compound & case & theory & remark & sum of the two in-plane components of the infrared intensity per cell [km/mol] \\
\hline
amorphous SiO2 with 4.1 OH per nm² & band of the Si-O stretch of OH bonded to Si (mixed with the bend of OH bonded to Si; motion of the slab's own bonds; the higher in wavenumber of 2 such; one mode per cell) at the reacting site before the step O-H* + O-Hf(NEtMe)3* → (O)2Hf(NEtMe)2* + HNEtMe (earlier: Hf(NEtMe)4 binds at O-H and loses NEtMe as HNEtMe), 1.5 nm² cell & DFT (PBEsol) & not checked against measurements; one small patch, and a learned potential made the glass; rough, from few k-points & 380 \\